With PBEsol on r2SCAN geometries, we obtain for Ge interstitial in hydrogenated amorphous silicon nitride (a-SiN:H, 20 at.% H) (charge +4, Fermi level at mid-gap, mean over cells' lowest sites) (remark: not checked against measurements; the glass is a bond-switching model; the guest binds to a flaw of the glass in some cells) an E_sol (ref. bulk Ge) of 7.81 eV and a solution energy relative to a free Ge atom of 3.66 eV.
Calculations on one Cl2 molecule in OSG network (SiCOH) of composition Si30C10O55H30 with a third as many CH3 groups as silicon atoms (at one cell's lowest site, centred 2.51 Å from the nearest atom of the undisturbed glass, closest contact Cl to H 2.92 Å) with r2SCAN+rVV10 (remark: not checked against measurements; the glass is a bond-switching model) yield an insertion energy (from the gas phase, negative when bound) of -0.54 eV and a ZPE correction to the solution energy of 0.02 eV.
With r2SCAN meta-GGA, we obtain for Pd on Ni's site in NiSi (space group Pnma) (rich limits set by the pure elements or spontaneous vacancies, ignoring other compounds) (remark: not checked against measurements) a solution energy of Pd under Ni-rich conditions, relative to bulk Pd of 0.23 eV and a solution energy of Pd under Si-rich conditions, relative to bulk Pd of -0.71 eV.
With DD-PBE0 on r2SCAN geometries, we obtain for an extra Zn atom in amorphous SiOₓ with x = 1.5 (charge +1, Fermi level at mid-gap, mean over cells' lowest sites) (remark: not checked against measurements; the glass is a bond-switching model) a solution energy relative to a free Zn atom of 1.50 eV.
With RPBE on r2SCAN geometries, we obtain for nitrogen-site silicon in tetragonal dititanium nitride (space group P4_2/mnm) (rich limits set by the pure elements or spontaneous vacancies, ignoring other compounds) (remark: not checked against measurements) a solution energy of Si under Ti-rich conditions, relative to bulk Si of 1.10 eV and a solution energy of Si under N-rich conditions, relative to bulk Si of 4.65 eV.
Calculations on vacancy-trapped nitrogen in cubic molybdenum (space group Im-3m) (N next to 5 Mo, including the vacancy's formation, N taken from NH3 with release of H2) with RPBE on rescaled r2SCAN geometries (remark: not checked against measurements) yield a heat of solution without zero-point correction of 2.70 eV and an impurity solution energy after r2SCAN zero-point correction of 2.29 eV.
Calculations on silicon-site nickel in hexagonal pentatitanium trisilicide (space group P6_3/mcm) with r2SCAN meta-GGA (remark: not checked against measurements; a lower electronic state may exist) yield a defect formation energy of dissolved Ni, chemical potentials fixed by bulk Ni and bulk Si of 1.79 eV.
Calculations on an extra Sn atom in fluorosilicate glass (SiOF) with 7% F (charge 0, mean over cells' lowest sites) with r2SCAN+rVV10 on r2SCAN geometries (remark: not checked against measurements; the glass is a bond-switching model) yield an E_sol (ref. bulk Sn) of 2.54 eV and a solution energy relative to a free Sn atom of -0.84 eV.
Calculations on one Ne atom in amorphous Si46N32C26H28 (SiCN:H, [H] = 21 at.%) (at one cell's lowest site, centred 2.54 Å from the nearest atom of the undisturbed glass, closest contact Ne to H 2.55 Å) with r2SCAN+rVV10 (remark: not checked against measurements; the glass is a bond-switching model) yield an insertion energy (from the gas phase, negative when bound) of -0.16 eV and a ZPE correction to the solution energy of 0.01 eV.
Calculations on one Cl2 molecule in densified SiO2 glass (at one cell's lowest site, centred 2.53 Å from the nearest atom of the undisturbed glass, closest contact Cl to O 2.89 Å) with rev-vdW-DF2 on r2SCAN+rVV10 geometries (remark: not checked against measurements; the glass is a bond-switching model; for the intact gas, which may also react with the glass) yield an insertion energy (from the gas phase, negative when bound) of 0.06 eV.
With optB86b-vdW on r2SCAN geometries, we obtain for interstitial Ru in ZrC (space group Fm-3m) (remark: not checked against measurements) a dissolution energy of Ru, referenced to bulk Ru of 7.65 eV.
With RPBE on r2SCAN geometries, we obtain for an added Ru atom in a-Ta75Si25 (relaxed from the largest voids, mean over sites) (remark: not checked against measurements; a learned potential made the glass) an E_sol (ref. bulk Ru) of 0.27 eV.
With r2SCAN+rVV10 on rescaled r2SCAN geometries, we obtain for F at a vacancy trap on the Si sublattice of hexagonal tantalum disilicide (space group P6_222) (F next to 1 Si and 1 Ta, including the vacancy's formation, F taken from HF with release of H2, removed Si referred to the pure element) (remark: not checked against measurements) a heat of solution without zero-point correction of 2.93 eV and an impurity solution energy after r2SCAN zero-point correction of 2.87 eV.
Calculations on Si on Al's site in TiAlN2 (space group I41/amd) (an ordered alloy) with optB86b-vdW on r2SCAN geometries (remark: not checked against measurements) yield a defect formation energy of dissolved Si, chemical potentials fixed by bulk Si and bulk Al of 2.29 eV.
Calculations on a fluorine interstitial in orthorhombic titanium disilicide (space group Fddd) (most stable site, F taken from F2 gas) with RPBE on rescaled r2SCAN geometries (remark: not checked against measurements) yield a heat of solution without zero-point correction of 0.35 eV and an impurity solution energy after r2SCAN zero-point correction of 0.37 eV.
With r2SCAN+rVV10 on r2SCAN geometries, we obtain for an extra Co atom in amorphous HfSiO4 (charge -1, Fermi level at mid-gap, mean over cells' lowest sites) (remark: not checked against measurements; a learned potential made the glass) an E_sol (ref. bulk Co) of 3.58 eV and a solution energy relative to a free Co atom of -1.32 eV.
With r2SCAN meta-GGA, we obtain for an added Ag atom in a-Na2Si2O5 (charge -1, Fermi level at mid-gap, mean over cells' lowest sites) (remark: not checked against measurements; a learned potential made the glass) an E_sol (ref. bulk Ag) of 3.67 eV and a solution energy relative to a free Ag atom of 0.80 eV.
With r2SCAN meta-GGA, we obtain for silicon-site silver in tetragonal molybdenum disilicide (space group I4/mmm) (remark: not checked against measurements; may not be converged with the cell's size) a defect formation energy of dissolved Ag, chemical potentials fixed by bulk Ag and bulk Si of 3.01 eV.
With PBEsol on r2SCAN geometries, we obtain for an added Li atom in a-Ta36Si14N50 (relaxed from the largest voids, mean over sites) (remark: not checked against measurements; a learned potential made the glass; the glass settled further at some sites) an E_sol (ref. bulk Li) of -1.24 eV.
Calculations on one Kr atom in FSG dielectric (SiOF) with [F] = 7 at.% (Si36F8O68) (at one cell's lowest site, centred 2.99 Å from the nearest atom of the undisturbed glass, closest contact Kr to F 3.12 Å) with r2SCAN+rVV10 (remark: not checked against measurements; the glass is a bond-switching model) yield an insertion energy (from the gas phase, negative when bound) of -0.28 eV and a ZPE correction to the solution energy of 0.01 eV.
Calculations on an added Cu atom in a-Nb2O5 (charge +1, Fermi level at mid-gap, mean over cells' lowest sites) with HSE06 on r2SCAN geometries (remark: not checked against measurements; a learned potential made the glass; the glass settled further in some cells) yield a solution energy relative to a free Cu atom of -3.53 eV.
With r2SCAN on r2SCAN+rVV10 geometries, we obtain for one NH3 molecule in hydrogenated amorphous silicon carbide (SiC:H) with 42% H (modelled as Si40C44H60) (at one cell's lowest site, centred 2.15 Å from the nearest atom of the undisturbed glass, closest contact H to H 1.98 Å) (remark: not checked against measurements; the glass is a bond-switching model) an insertion energy (from the gas phase, negative when bound) of 0.23 eV.
With r2SCAN+rVV10 on r2SCAN geometries, we obtain for an extra Tl atom in hydrogenated amorphous silicon carbonitride (SiCN:H) with 39% H (charge +1, Fermi level at mid-gap, mean over cells' lowest sites) (remark: not checked against measurements; the glass is a bond-switching model; the glass settled further in some cells) an E_sol (ref. bulk Tl) of 0.98 eV and a solution energy relative to a free Tl atom of -1.37 eV.
With PBEsol on r2SCAN geometries, we obtain for one Al interstitial in carbon-doped oxide (SiCOH) with one in four bridges being CH2 (charge +1, Fermi level at mid-gap, mean over cells' lowest sites) (remark: not checked against measurements; the glass is a bond-switching model) an E_sol (ref. bulk Al) of 1.10 eV and a solution energy relative to a free Al atom of -2.70 eV.
Calculations on carbon-site copper in cubic hafnium carbide (space group Fm-3m) (rich limits set by the pure elements or spontaneous vacancies, ignoring other compounds) with PBEsol on r2SCAN geometries (remark: not checked against measurements) yield a solution energy of Cu under Hf-rich conditions, relative to bulk Cu of 2.11 eV and a solution energy of Cu under C-rich conditions, relative to bulk Cu of 3.33 eV.
Calculations on an added Ru atom in a-Hf2Si2O5N2 (charge +2, Fermi level at mid-gap, mean over cells' lowest sites) with HSE06 on r2SCAN geometries (remark: not checked against measurements; a learned potential made the glass) yield a solution energy relative to a free Ru atom of -3.00 eV.
Calculations on one HCl molecule in low-k organosilicate glass (SiCOH) with a 1:1 CH3:Si ratio (Si22C22O33H66 supercell) (at one cell's lowest site, centred 2.69 Å from the nearest atom of the undisturbed glass, closest contact H to O 1.84 Å) with r2SCAN+rVV10 (remark: not checked against measurements; the glass is a bond-switching model) yield an insertion energy (from the gas phase, negative when bound) of -0.48 eV and a ZPE correction to the solution energy of 0.05 eV.
With RPBE on r2SCAN geometries, we obtain for zirconium-site cobalt in hexagonal zirconium diboride (space group P6/mmm) (rich limits set by the pure elements or spontaneous vacancies, ignoring other compounds) (remark: not checked against measurements; may not be converged with the cell's size) a solution energy of Co under Zr-rich conditions, relative to bulk Co of 4.44 eV and a solution energy of Co under B-rich conditions, relative to bulk Co of 1.45 eV.
With PBEsol on rescaled r2SCAN geometries, we obtain for Cl at a vacancy trap on the Al sublattice of cubic purple plague (space group Fm-3m) (Cl next to 4 Au and 6 Al, including the vacancy's formation, Cl taken from HCl with release of H2, removed Al referred to the pure element) (remark: not checked against measurements) a heat of solution without zero-point correction of 2.71 eV and an impurity solution energy after r2SCAN zero-point correction of 2.68 eV.
Calculations on F at a vacancy trap on the N sublattice of trigonal ditantalum nitride (space group P-31m) (the lowest of the inequivalent N sites, F next to 4 Ta and 2 N, including the vacancy's formation, F taken from HF with release of H2, removed N referred to the pure element) with RPBE on rescaled r2SCAN geometries (remark: not checked against measurements) yield a heat of solution without zero-point correction of 4.77 eV and an impurity solution energy after r2SCAN zero-point correction of 4.75 eV.
With RPBE on rescaled r2SCAN geometries, we obtain for C at a vacancy trap on the Ni sublattice of orthorhombic dinickel silicide (space group Pnma) (the lowest of the inequivalent Ni sites, C next to 3 Ni and 3 Si, including the vacancy's formation, C taken from CH4 with release of H2, removed Ni referred to the pure element) (remark: not checked against measurements) a heat of solution without zero-point correction of 4.94 eV and an impurity solution energy after r2SCAN zero-point correction of 4.39 eV.
With r2SCAN meta-GGA, we obtain for one Sb interstitial in carbon-doped oxide (SiCOH) with one in four bridges being CH2 (charge +1, Fermi level at mid-gap, mean over cells' lowest sites) (remark: not checked against measurements; the glass is a bond-switching model) an E_sol (ref. bulk Sb) of 3.02 eV and a solution energy relative to a free Sb atom of 0.48 eV.